one adsorbed Ta atom on an Mo(211) substrate
functional: r2SCAN+rVV10
remark: this method missed its lab check on metal adatoms; the slab's magnetism may be an artefact
adatom adsorption energy, E_ads = E(slab+atom) − E(slab) − E(atom): -7.558 eV

one Si adatom on F/TiN(111) (θ_F = 1 ML, F on the sites of the next N layer)
functional: r2SCAN+rVV10
remark: not checked against measurements; the adatom is metastable, as it's lower once it enters or rearranges the surface; functionals disagree on its spin; an idealized termination
adatom adsorption energy, E_ads = E(slab+atom) − E(slab) − E(atom): -1.676 eV

a single W adatom on Cu(100) with Ni in a quarter of its top layer
functional: DFT (PBEsol)
remark: the same calculation in r2SCAN+rVV10 missed its lab check on metal adatoms; functionals disagree on its spin; the added element's arrangement is assumed
adatom adsorption energy, E_ads = E(slab+atom) − E(slab) − E(atom): -4.911 eV

Ta/WC(0001) (W-terminated, clean), single adatom
functional: rev-vdW-DF2
remark: the same calculation in r2SCAN+rVV10 missed its lab check on metal adatoms
adatom adsorption energy, E_ads = E(slab+atom) − E(slab) − E(atom): -6.638 eV

a single Re adatom on Zn(0001)
functional: DFT (PBEsol)
remark: the same calculation in r2SCAN+rVV10 missed its lab check on metal adatoms; functionals disagree on its spin
adatom adsorption energy, E_ads = E(slab+atom) − E(slab) − E(atom): -4.003 eV

single N adatom on uncoated MgO(100)
functional: HSE06+D3(BJ)//r2SCAN+rVV10
remark: not checked against measurements
adatom adsorption energy, E_ads = E(slab+atom) − E(slab) − E(atom): -0.986 eV

one adsorbed P atom on an Au(100) substrate
functional: r2SCAN+rVV10
remark: not checked against measurements
adatom adsorption energy, E_ads = E(slab+atom) − E(slab) − E(atom): -4.093 eV

single B atom adsorbed on monolayer 1T-HfS2
functional: DFT (PBEsol)
remark: not checked against measurements
adatom adsorption energy, E_ads = E(slab+atom) − E(slab) − E(atom): -4.321 eV